Crystal & Symmetry & Functional & Free-carrier plasma frequency [eV] & RMS Fermi velocity [×10⁵ m/s] & Figure of merit ρ_0λ [×10⁻¹⁶ Ω m²] & Lowest plasma frequency ω_p [eV] & Highest plasma frequency ω_p in any direction [eV] & Product of bulk resistivity and mean free path (ρ_0λ) along the optimal axis [×10⁻¹⁶ Ω m²] \\
\hline
Li3MnCr2Se6 & C2/m & DFT-r2SCAN & 1.28 & 1.77 & 60.7 & 1.01 & 1.67 & 37.8 \\
ZnAu₂Pd & P4/mmm & DFT-r2SCAN & 5.09 & 9.37 & 19.0 & 3.92 & 5.58 & 16.0 \\